Simulation summary

C_O + H near the interface of amorphous HfO₂ on amorphous InGa₃Zn₂O₈, distance from interface 2 into the amorphous InGa₃Zn₂O₈: 6.8 Å by DFT (r2SCAN) (remark: one site in one model; a metastable level in HSE06; the glass itself may hold the carrier; includes a wider rearrangement of the stack; the same calculation in HSE06 missed its lab check) → transition level above valence band of amorphous InGa3Zn2O8 (+2/+1) 0.64 eV, transition level above valence band of amorphous InGa3Zn2O8 (0/-1) 1.01 eV